At the r2SCAN+rVV10 level, a free-standing (110) slab of tetragonal (P42/nmc) HfO₂ with 6 cation layers (3.6 × 3.6 × 5.2 Å cell setting, 1×2 lateral supercell, adsorbate-free, no symmetry breaking allowed) (remark: not checked against measurements; keeps its phase only while its symmetry is held; the k-mesh can miss a band edge) shows an electron affinity from the bulk CBM, averaged over both surfaces of 3.40 eV.
At the one-shot HSE06 on r2SCAN+rVV10 orbitals and geometries level, a free-standing (211) film of 5 cation layers cut from antipolar orthorhombic (Pbca) ZrO2 (indexed on a 10.1 × 5.3 × 5.1 Å cell, at +3% biaxial strain, bare) (remark: not checked against measurements; the k-mesh can miss a band edge) shows an electron affinity from the bulk CBM, averaged over both surfaces of 2.22 eV.
At the r2SCAN+rVV10 level, an unsupported (010) nanosheet comprising 7 cationic layers of orthorhombic Pca21-Hf₀.₅Zr₀.₅O₂ (c-axis polarization, alternating hafnium and zirconium planes, uncovered surfaces) (remark: not checked against measurements; the k-mesh can miss a band edge) shows a depth of the bulk conduction band minimum below the higher of the two surface vacuum levels of 3.21 eV and an E_ea relative to the bulk conduction-band edge (face with the lower vacuum energy) of 3.13 eV.